First-principles data

* palladium tetrafluoride (Fdd2, No. 43): HSE06 hybrid DFT calculated VBM–CBM gap 2.98 eV
* Pb₄SeS₂Te (C2/m, No. 12): DFT (PBEsol) polycrystalline transverse sound velocity 1.911 km s⁻¹, elastic-constant Debye temperature TD 208.0 K
* K₂Na₂MgZn₃P₄ (Fmm2, No. 42), +2% uniaxial strain along [100]: r2SCAN+D3(BJ)-ATM E_strained − E_unstrained 2.089 meV/atom, σ (uniaxial, tension positive) 1.555 GPa
* Co₅Al₄Ge (P4/mmm, No. 123): r2SCAN+SOC total magnetic moment per atom 0.16 μB per atom
* La₂O₂BrI (P4mm, No. 99): r2SCAN+D3(BJ) cell volume per atom 23.9 A^3/atom
* TaAu2Cu (P4mm): DFT-LDA formation enthalpy -0.03 eV per atom
* chalcopyrite silver aluminium selenide, +1% uniaxial strain along [001]: HSE06 hybrid DFT lowest zone-center optical phonon frequency (negative if imaginary) 33.94 1/cm
* zinc gallium selenide (P-42m, No. 111): r2SCAN meta-GGA cell volume per atom 24.0 A^3/atom
* HfCoNiIn (I-4m2): r2SCAN meta-GGA total magnetic moment per atom 0.49 μB per atom
* CaAu₂As₂ (I4/mmm, No. 139): r2SCAN meta-GGA cell volume per atom 21.2 A^3/atom
* Ga₂AlPSb₂ (P3m1, No. 156), +1% biaxial strain in the (10-10) plane: HSE06 hybrid DFT cell volume per atom 26.5 A^3/atom
* BeMg₃Te₃S (Cm, No. 8): r2SCAN meta-GGA orientationally averaged electronic relative permittivity εr,∞ 5.156, directionally averaged long-wavelength refractive index 2.271